Calculations on Cu_Ga substitutional defect at a 90° Shockley partial with Ga core in GaAs (space group F4̄3m) (Burgers vector 1/6⟨112⟩, line along ⟨110⟩, glide plane (111), core structure: glide set, with the double-period reconstruction, one defect per 16.0 Å of line) with DFT-r2SCAN yield a nearest-neighbour distance of Cu in the bulk, charge state -2 of 2.35 angstrom and a Lowdin charge of Cu, bulk defect in charge state -2 of 0.74 e.
Calculations on 30° Shockley partial dislocation with an Cu interstitial in Si (space group Fd3̄m) (Burgers vector 1/6⟨112⟩, line along ⟨110⟩, glide plane (111), core structure: glide set, with its core atoms paired along the line, one defect per 15.4 Å of line) with DFT-r2SCAN yield a dNN(Cu) at the dislocation core, q = +1 of 2.33 angstrom, a Loewdin partial charge of the copper atom at the dislocation core, for overall defect charge +1 of 0.84 e, a separation between the most favourable binding site and the centre of the dislocation core in charge state +1 of 1.2 angstrom and an excess Voronoi volume, in the undecorated dislocation core, of the lowest-energy site for defect charge +1 of 3.7 %.
Calculations on one excess Cu atom in hydrogenated a-SiN at 20 at.% H (charge state q = +2, lowest-energy site per supercell, averaged over supercells) with DFT-r2SCAN (remark: this method missed its lab check; the glass is a bond-switching model; the guest binds to a flaw of the glass in some cells) yield a distance between Cu and the closest atom of 1.76 angstrom.
With DFT-PBEsol, we obtain for Cu on Ta's site at the 1/2⟨111⟩ screw dislocation in Ta (space group Im-3m) (Burgers vector 1/2⟨111⟩, line along ⟨111⟩, one defect per 8.5 Å of line) a bulk value of the shortest Cu bond length of 2.82 angstrom and a Löwdin charge of Cu in the bulk of 0.68 e.
With DFT-r2SCAN, we obtain for interstitial Cu in amorphous Ga₂O₃ (charge state q = +1, lowest-energy site per supercell, averaged over supercells) (remark: this method missed its lab check; a learned potential made the glass) a distance between Cu and the closest atom of 1.79 angstrom.
Calculations on interstitial Cu in amorphous Zr₂Al₂O₇ (charge state q = 0, lowest-energy site per supercell, averaged over supercells) with DFT-r2SCAN (remark: this method missed its lab check; a learned potential made the glass; charge or spin leaves the guest in some cells) yield a distance between Cu and the closest atom of 1.90 angstrom.